Simulation summary

When RbLiTe [P63/mmc] is calculated with HSE, the heat of formation is -1.2 eV atom⁻¹.
We ran r²SCAN on LiNbN2 [Pnma] and found that its heat of formation is -1.1 eV atom⁻¹.
When gallium(II) sulfide [R-3m] is calculated with r2SCAN+rVV10, the heat of formation is -0.8 eV atom⁻¹. As measured, GaS (P63/mmc) has a formation enthalpy of -209.3 kJ/mol, or -1.085 eV/atom (298 K).
We ran r2SCAN+rVV10 on Hg3ZrTe2Br6 [P63mc] (no spin) and found that its heat of formation is -0.9 eV atom⁻¹.